Calculated properties

Crystal, Space group, Functional, Result
monoclinic SmPtF7, "P21/c, no. 14", r²SCAN, elastic modulus c11 99.8 GPa; elastic modulus c12 29.2 GPa; elastic modulus c13 47.0 GPa; elastic modulus c22 60.3 GPa; elastic modulus c23 42.4 GPa; elastic modulus c33 93.8 GPa
orthorhombic CoRhPd, "Cmcm, no. 63", r²SCAN, elastic modulus c44 99.3 GPa; elastic modulus c55 103 GPa; elastic modulus c66 55.9 GPa